With DFT-PBE, we obtain for antifluorite Ir2P a DOS near EF (about ±0.4 eV) of 0.350 states/eV per atom. Calculations on the (010) face of orthorhombic Mo2AsP (No. 26) (19.2 Å thick) with DFT (LDA) yield a workfunction of 3.8 eV.